DFT results

an O vacancy near the interface of amorphous Al2O3 on amorphous SiO2, 4.4 Å into the amorphous Al2O3 from interface 1, at a site bonded to 3 Al by HISS (remark: one site in one model; not converged with the cell's size; a lower structure may be missing; the same calculation in HSE06 missed its lab check) -> E_t − E_v (+2/0), a-Al₂O₃ 4.37 eV